| crystal | symmetry | method | result |
|---|---|---|---|
| Ca2ThSi8O20 | I422 | DFT-r2SCAN | stiffness coefficient c11 210 GPa; stiffness coefficient c12 83.6 GPa; stiffness coefficient c13 90.2 GPa; stiffness coefficient c33 199 GPa; stiffness coefficient c44 53.2 GPa; stiffness coefficient c66 41.6 GPa |
| BiB2O4F | P32 | DFT-r2SCAN | stiffness coefficient c15 -7.0 GPa |
| BeHgS2 | #122 | DFT-r2SCAN | stiffness coefficient c11 114 GPa; stiffness coefficient c12 64.1 GPa; stiffness coefficient c13 60.5 GPa; stiffness coefficient c33 95.1 GPa; stiffness coefficient c44 44.5 GPa; stiffness coefficient c66 50.0 GPa |
| Zn2TaN3 | Cmc21 | DFT-r2SCAN | stiffness coefficient c11 234 GPa; stiffness coefficient c12 109 GPa; stiffness coefficient c13 108 GPa; stiffness coefficient c22 244 GPa; stiffness coefficient c23 126 GPa; stiffness coefficient c33 253 GPa |